Computed values

CH2CCHNCH adsorbed on Al/Cu-terminated θ-CuAl2(101) by rev-vdW-DF2 → minimum bond length from adsorbed-species carbon to surface aluminum 2.01 Å, minimum bond length from adsorbed-species carbon to surface copper 2.03 Å, minimum bond length from adsorbed-species nitrogen to surface aluminum 1.94 Å, longest C-H bond length in the adsorbate 1.10 Å, longest C-N bond length in the adsorbate 1.41 Å, r_max(C–C), adsorbate-internal bonds 1.46 Å